{"compound": "amorphous InGaZnO4 (cooled at 270 K/ps)", "system": "O atom (of a hydroxyl; neighbours Zn at 2.15 Å (which has 3 O), In at 2.18 Å (6 O), In at 2.37 Å (5 O); H at 0.977 Å; 0.98 Å from the defect) at interstitial H (charge -1; as a hydroxyl; nearest metals Ga at 2.4 Å, In at 2.5 Å, Zn at 2.5 Å, In at 2.8 Å and In at 2.8 Å)", "method": "LAK on r2SCAN geometries", "remark": "such values missed their lab check; a learned potential made the glass; metals trap two of the electrons, and in HSE06 such forms are almost never as stable as charge +1; includes a lasting rearrangement of the glass; the sign means little, as η is near 1", "C_Q (e²qQ/h) of ¹⁷O [MHz]": -4.61, "ηQ": 0.92}